First-principles data

The reaction SiCl2(g) + H* → SiHCl2* (insertion in a surface bond) at a surface Si atom on hydrogen-passivated silicon (110) surface (cell cross-section 1.25 nm² parallel to the surface) was studied in r²SCAN+rVV10, where its Si-Si distance at the transition state (a bond that the reaction forms) equals 2.35 Å, its Si-H distance at the transition state (a bond that the reaction forms) equals 1.67 Å, its Si-H distance at the transition state (a bond that the reaction breaks) equals 1.86 Å and its lower bound on the transition state's imaginary frequency equals 380 cm-1.